[DFT (r2SCAN)] Y-Pd compound YPd [Pnma, No. 62]: interband ε2 (0.5 eV) = 45, interband ε2 (0.75 eV) = 46, interband ε2 (1 eV) = 35, interband ε2 (1.25 eV) = 25, interband ε2 (1.5 eV) = 19, interband ε2 (2 eV) = 14
[hybrid DFT (HSE06)] CeMnAsO [P4/nmm, No. 129]: calculated least direct gap = 1.69 eV
[DFT (r2SCAN)] Y-Co-Al compound YCo₂Al₅ [Immm, No. 71]: colour CIELAB (L*) = 77, colour CIELAB (a*) = 0.00, colour CIELAB (b*) = 2, colour CIELAB (C*) = 2
[DFT (r2SCAN)] Sc-Nb-Zn compound ScNbZn₄ [F-43m, No. 216]: magnetisation = 0.33 T, spin polarisation at Fermi level = 9 %